Computed values

compound  symmetry  system  theory  remark  result
β-Si3N4(0001) with 6.0 NH2/nm² and 6.0 NH/nm²  -  band of the skeletal bend at Mo bonded to five C and N (mixed with the skeletal bend at C bonded to Mo and O; 2 modes per cell) at the reacting site after the step Mo(CO)6 → Mo(CO)5* + CO, 1.5 nm² cell  r2SCAN+rVV10  such values missed their lab check in r2SCAN+rVV10; the product may have lower forms  harmonic vibrational frequency (intensity-weighted average) 645 1/cm; harmonic freq. (deuterated, H → D) 646 1/cm
amorphous InGaZnO4 with a low mass density of 4.75 g cm⁻³  -  Ga atom (bonded to 5 O; to 4 O without the defect; 3.92 Å from the defect) at an O vacancy holding two H (charge 0; as two H on metals; the missing O was bonded to 2 In and 1 Ga; nearest metals Ga at 1.7 Å, In at 2.0 Å, In at 2.4 Å, Ga at 3.3 Å and Zn at 3.8 Å)  HSE06 on r2SCAN geometries  such values missed their lab check; a learned potential made the glass  C_Q(⁷¹Ga) 10.3 MHz
TaC  Fm-3m  randomly located carbon vacancy defects (V_C), 5.8 per 100 lattice sites, or 12% of the C sites  LDA on PBEsol geometries  -  N(EF) 0.31 states/(eV atom)
gallium zinc oxide (amorphous, 2 Ga per 1 Zn)  -  Ga atom (bonded to 4 O at 1.81 to 1.90 Å) (the higher in coupling of 2 such), defect-free, quenched sample 1  LAK on r2SCAN geometries  such values missed their lab check; a learned potential made the glass  C_Q(⁷¹Ga) 17.7 MHz
the reaction SiHCl2* → SiHCl* + Cl* on Ru(0001)  -  -  RPBE//rev-vdW-DF2  the barrier may be far too high, as the path may not begin at the reactant's lowest pose  ETS − EIS, with the adsorbed reactant as initial state 0.75 eV
dissociation step *Ti(CH3)(NH3)Cl3 → *Ti(NH3)Cl3 + *CH3 on the (100) facet of TiN terminated by both N and Ti  -  -  harmonic transition-state theory on r2SCAN+rVV10//rev-vdW-DF2  the same calculation in rev-vdW-DF2 missed its lab check on barriers  log10 of the forward rate coefficient in s⁻¹ at 200 °C -1.3; log10 of the forward rate coefficient in s⁻¹ at 300 °C 1.2; log10 of the forward rate coefficient in s⁻¹ at 400 °C 3.0; log₁₀(k_−1/s⁻¹), reverse step, per site with θ = 1 for each reacting adsorbate, T = 300 °C 6.5
bixbyite In2O3  -  nearest-neighbor F_O–N_O pair, in its lowest form at each charge  HSE  the pair may not be bound; not checked against measurements  minimum principal component of the elastic dipole tensor, charge state +2, Fermi level at the valence band maximum (positive for expansion) 0.1 eV; intermediate principal value of the elastic dipole tensor (positive = expansive) for charge state +2, Fermi level at the VBM 4.8 eV; highest principal component of the elastic dipole tensor, P_max (charge state +2, Fermi level at the valence band maximum, positive for expansion of the host) 12.5 eV
decomposition of adsorbed CHCO to adsorbed CH and adsorbed CO on the Ir(211) surface  -  -  rev-vdW-DF2  not checked against measurements  reaction energy at infinite separation of the adsorbed species -1.12 eV
gas-phase negative ion formation via e⁻ + MoI3 → MoI2⁻ + I  -  -  ωB97M-V//ωB97X-D3(BJ)  not checked against measurements  thermodynamic threshold (T = 0 K) -0.51 eV
gaseous As(NH2)2  -  name: diamidoarsenic  ωB97M-V//ωB97X-D3(BJ)  -  contribution of arsenic 4p atomic orbitals to the molecular orbital holding the excess electron in the relaxed anion 95 %; r_rms of the extra electron's orbital in the relaxed anion 1.8 Å
gas-phase reaction Al(iPr-amd)Cl2 → AlHCl2 + CH3CH(CH3)NC(CH3)NC(CH3)CH3  -  iPr-amd: N,N'-diisopropylacetamidinate  PBE0-D3(BJ)  not checked against measurements  molar enthalpy of reaction at 298 K 321.2 kJ mol⁻¹; entropy of reaction at 298 K and 1 bar 197 J/(mol K)
4H-SiC  -  Fe_Si defect, 4H polytype, charge -1, spin 5/2, on the hexagonal site of Si, about C3v symmetry, nucleus: C with 4 Si at 1.87 to 1.89 Å, 4.77 Å from the atom with the most spin, mean of 6 alike  HSE  -  carbon-13 contact hyperfine coupling 1.73 MHz; dipolar part of the ¹³C hyperfine interaction, (A∥ − A_iso)/2 0.47 MHz; net unpaired spin inside the atomic Voronoi polyhedron 0.014 electrons; s-projected spin magnetization within the atom's PAW sphere 0.002 electrons; atomic p spin population ρp (PAW sphere) 0.008 electrons